HSE06+D3 predicts that a 2D sheet of 16H polytype of CdI2 (space group P6_3mc) (3 ML) has a computed band-gap energy of 3.37 eV. As measured, bulk CdI2 (phase not stated) has a band gap of 3.48 eV.

PBEsol gives the (110) surface of CsK4H5 (space group C2/m) (slab thickness = 11.5 Å) a computed band-gap energy of 2.23 eV.

HSE06 gives the (110) surface of SrZrPt2 (space group P4/mmm) (slab thickness = 4.8 Å) a computed band-gap energy of 0.00 eV.

LDA gives the (100) surface of Ta2Al3 (space group Fdd2) (slab thickness = 6.8 Å) a computed band-gap energy of 0.00 eV.

PBE0 predicts that YVO4 (space group I4_1/amd) has a computed band-gap energy of 5.17 eV. In experiments on it, the optical gap is 4.0 eV (approximate absorption edge).

PBEsol gives the (010) surface of double perovskite Ca2CrSbO6 (slab thickness = 11.0 Å) a computed band-gap energy of 0.00 eV.

HSE06 gives Cs2MgCl4 (space group I4/mmm) a computed band-gap energy of 6.18 eV.

HSE06 predicts that the (010) surface of FeNi5 (space group Cmmm) (slab thickness = 10.4 Å) has a computed band-gap energy of 0.00 eV.

r²SCAN predicts that the (010) surface of Sc3FeC4 (space group Immm) (4.3 Å film) has a computed band-gap energy of 0.00 eV. In experiments on bulk Sc3FeC4 (Immm), the band gap is 0 eV (a metal, no gap).

LAK predicts that GaAsO4 (space group C222_1) has a computed band-gap energy of 4.21 eV.

r2SCAN+D3(BJ)-ATM predicts that the (100) surface of Zr2TiGa2 (space group P4/mbm) (10.5 Å film) has a computed band-gap energy of 0.00 eV.

HSE06 predicts that the (110) surface of LiZrRhPb (space group F-43m) (11.5 Å film) has a computed band-gap energy of 0.21 eV.